compound  symmetry  system  method  remark  result
surface reaction MoCl5_ads → MoCl4_ads + Cl_ads on Mo(110) with 5.3 × 10¹⁴ cm⁻² of preadsorbed H  -  periodic surface cell of 1.12 square nanometres  rev-vdW-DF2  this method missed its lab check on clean surfaces' barriers; it may split as it lands; further bonds break past the saddle  E_TS − E_IS, with the adsorbed reactant as initial state 0.00 eV
ferroelectric o-phase (Pca21) Hf0.5Zr0.5O2 (001) layer between two grounded O-terminated RuO2 (100) contacts  -  8 cation planes thick, ordered alloy, rutile RuO2 strained to fit the film, abrupt single-domain model, polarization counted from cubic fluorite, polarized from bottom to top, with one O vacancy in the outermost layer at the top interface, one per 79 Å², neutral cell  r2SCAN+rVV10  not checked against measurements; the film became distorted at an interface  relaxed vacancy–Ru nearest-neighbor distance 2.00 Å; relaxed vacancy–O nearest-neighbor distance 2.52 Å; relaxed vacancy–Hf nearest-neighbor distance 2.10 Å
amorphous In-Ga-O with In:Ga = 2:1  -  O atom (neighbours Ga at 1.86 Å (which has 4 O), Ga at 1.91 Å (5 O), In at 2.32 Å (6 O); 2.77 Å from the defect) at an O vacancy (charge +1; the missing O was bonded to 2 In and 2 Ga; nearest metals Ga at 1.8 Å, Ga at 1.9 Å, In at 2.6 Å, In at 2.9 Å and Ga at 3.4 Å)  HSE06 on r2SCAN geometries  not checked against measurements; a learned potential made the glass; this form is never the stable one in HSE06  ¹⁷O isotropic hyperfine coupling constant -28.0 MHz; ¹⁷O hyperfine tensor eigenvalue closest to zero -18.2 MHz; principal ¹⁷O HFCC (middle in magnitude) -18.3 MHz; principal ¹⁷O hyperfine coupling constant of largest magnitude -47.5 MHz
β-Si3N4(0001) surface with OH and NH densities of 6.0 and 6.0 nm⁻², respectively  -  reaction O-H* + Ru(EtCp)2 → O-Ru(EtCp)* + EtCpH (Ru(EtCp)2 = bis(ethylcyclopentadienyl)ruthenium), surface cell area 1.50 nm², p = 10 Pa  transition-state theory on r2SCAN+rVV10  this method missed its lab check on sticking probabilities; the slab has a lower form  log10 of the site-normalised net rate (s⁻¹) at 150 °C, parallel reactions not considered -18.9; log10 of the site-normalised net rate (s⁻¹) at 250 °C, parallel reactions not considered -14.3; log10 of the site-normalised net rate (s⁻¹) at 350 °C, parallel reactions not considered -11.2; log10 of the site-normalised net rate (s⁻¹) at 450 °C, parallel reactions not considered -9.0
amorphous mixed oxide of indium, gallium and zinc in the atomic proportions 1:3:2  -  O atom (bonded to 1 In and 3 Zn; 3.03 Å from the defect) at an O vacancy holding two H (charge 0; as two H on metals; the missing O was bonded to 2 In and 1 Ga; nearest metals In at 1.8 Å, Ga at 1.8 Å, In at 2.3 Å, Ga at 3.1 Å and Ga at 3.2 Å)  HSE06 on r2SCAN geometries  such values missed their lab check; a learned potential made the glass  C_Q (e²qQ/h) of ¹⁷O -3.03 MHz
pair of neutral Na and Pb atoms in vacuum  -  lowest-lying state found, central collision (b = 0), energy in the centre-of-mass frame  scalar-relativistic ωB97M-V  not checked against measurements; lacks spin-orbit coupling, which matters here  apsis of the collision at 1 eV 2.114 Å; apsis of the collision at 3 eV 1.921 Å; apsis of the collision at 10 eV 1.620 Å; apsis of the collision at 30 eV 1.331 Å; apsis of the collision at 100 eV 1.043 Å
SiCl3 + OH abstraction channel of the gas-phase O + SiHCl3 reaction  -  -  transition-state theory with Eckart tunneling on PW6B95-D3(BJ)//ωB97X-D3(BJ)  -  log₁₀ of the second-order rate constant (cm³ molecule⁻¹ s⁻¹) in the infinite-pressure limit at 100 °C -11.0; log₁₀ of the second-order rate constant (cm³ molecule⁻¹ s⁻¹) in the infinite-pressure limit at 200 °C -11.0; log₁₀ of the second-order rate constant (cm³ molecule⁻¹ s⁻¹) in the infinite-pressure limit at 300 °C -11.0; log₁₀ of the second-order rate constant (cm³ molecule⁻¹ s⁻¹) in the infinite-pressure limit at 400 °C -11.0
gas-phase dissociation WF5(NHMe) → WF4(NHMe) + F  -  -  PBE0-D3(BJ)//ωB97X-D3(BJ)  not checked against measurements  BDE(0 K) 4.34 eV
a free-standing (100) film of 6 cation layers cut from polar orthorhombic (Pca21) ZrO2  -  polar axis c, 1×2 cell, bare, doped with 2 Gd for Zr and 1 O vacancy per 51 Å² cell, dopants in the second cation layer  r2SCAN+rVV10  not checked against measurements; the doped film is only metastable  doping reaction energy (reactant: bixbyite Gd2O3, by-product: monoclinic ZrO2) 0.520 eV per Gd; doping-induced change in the vacuum level difference (dopant-side surface minus opposite surface) -0.40 eV
borophosphosilicate glass (BPSG) with 3 B and 2 P atoms per 14 Si atoms (Si28B6P4O75 cell)  -  reaction Si-O + H2O → Si-OH + H-O of one molecule with one Si-O bond, single typical site: bond length 1.64 Å, Si under attack with 4 O neighbors, departing O with 2 Si neighbors and a bond angle of 128°  rev-vdW-DF2 on r2SCAN+rVV10 geometries  the same calculation in r2SCAN+rVV10 missed its lab check on reaction energies; the glass is a bond-switching model  ΔE_r with respect to the isolated gas molecule and the empty glass host (exothermic if < 0) 0.13 eV
clean surface of amorphous Al2O3  -  reaction AlCl3(py)* + pyridine(g) → AlCl3(py)2* (py = pyridine) at a top Al atom (originally bonded to 3 O), in-plane supercell area: 1.11 nm2  rev-vdW-DF2//r2SCAN+rVV10  not checked against measurements; a state may be metastable; crowded by its periodic images; one patch of a glass that a learned potential made  reaction energy of the ligand uptake step -0.62 eV
wurtzite zinc(II) oxide  P6_3mc  Au-on-Zn substitution (Au_Zn), q = -1, with off-site relaxation of the gold atom  r2SCAN meta-GGA  -  closest Au···O contact distance among O atoms adjacent to Au or to its site before relaxation 2.06 Å; Au–O stretching force constant for the nearest O among the neighbors of Au and of its initial site 11.0 eV/Å²; interatomic distance from Au to its 2nd nearest O among the neighbours of Au and of its original site 2.07 Å; spring constant for stretching between gold and the 2nd closest oxygen atom adjacent to it or to its initial position 10.3 eV/Å²; closest Au···Zn contact distance among Zn atoms adjacent to Au or to its site before relaxation 2.57 Å; Au–Zn stretching force constant for the nearest Zn among the neighbors of Au and of its initial site 4.4 eV/Å²